gaseous MoH2Cl3⁺, triplet, rearranged, cation of: trichlorodihydridomolybdenum
functional: ωB97X-D3(BJ)
shortest Mo–H interatomic distance: 1.919 Å
shortest Mo–Cl interatomic distance: 2.177 Å

clean Si(111)-2×2 with adatoms, band of the twist of SiH2 bonded to Cl and Si (one mode per cell) at the reacting site after the step SiH2Cl2(g) → SiH2Cl* + Cl* (at an adatom and the nearest rest atom (bare Si and bare Si)), 1.5 nm² cell
functional: GGA-PBEsol
remark: not checked against measurements; the product may have lower forms
IIR per cell (E ⊥ surface): 0.0 km/mol